Task: estimate the WC result for ZnGa2SnN4 (Pmm2).
Answer: mean atomic volume 12.6 Å³ per atom